| Formula | System | Theory | Remark | Binding energy of occupied level 9 (counted from the highest, with levels of like energy grouped) [eV] | Binding energy of occupied level 10 (counted from the highest, with levels of like energy grouped) [eV] | Binding energy of occupied level 11 (counted from the highest, with levels of like energy grouped) [eV] |
|---|---|---|---|---|---|---|
| gaseous PH2(NCO) | name: (isocyanato)phosphine | G0W0@ωB97X-D3(BJ)//ωB97X-D3(BJ) | not checked against measurements | 22.4 | 29.5 | 34.1 |